Computed values

Al4C2Si (R-3m), (11-20) face, slab thickness = 7.1 Å
functional: DFT (PBE)
mean distance to the closest neighbouring atom: 2.038 angstrom
distance between the top and bottom atomic planes of the slab: 6.376 angstrom
minimum distance between any two atoms: 1.927 angstrom